{"formula": "CaZnO₂", "sg": "No. 156", "case": "Znᵢ⁰ center, supercell size: 36 atoms, reference: pure elements", "xc": "PBEsol", "formation energy [eV]": 0.48}
{"formula": "rock-salt tantalum(IV) carbide", "sg": "No. 225", "case": "Cᵢ⁰ center, 32-atom supercell, Ta-rich conditions", "xc": "r²SCAN", "formation energy [eV]": 7.18}